DFT results

Ge2Mg in #166 / GGA-PBEsol / atomic volume: 20.7 Å^3/atom
AlMgPb2Y in #156 / PET-OMat-S (machine-learned potential) / minimum optical phonon frequency ω_min at the Γ point (imaginary modes negative): 53.96 cm^-1
Ba2MnO6Te in #225 / r2SCAN+rVV10 (remark: not the ground state) / magnetic moment: 0.50 μ_B/atom
Mg3Se5Sn3Te in #156 / r²SCAN (remark: without LO-TO splitting) / highest Γ-point phonon frequency: 294 cm^-1